Computed values

At the RPBE ΔSCF on r²SCAN+rVV10 geometries level, a C atom (in C10H9Ru; bonded to H, 2 C and Ru; one of 9 alike) of the adsorbed product of the step RuCp2 → C10H9Ru* + H* (RuCp2 dissociates at a C-H bond of a ring) on Ir(111)-(2×2)-O (θ = 1/4, fcc sites) (coverage 0.98 per nm²) (remark: not checked against measurements; the product may have lower forms) shows a C 1s CLS (reference: C bonded to H, 2 C and Ru in RuCp2 gas, adsorbate-free surface WF added) of -0.15 eV.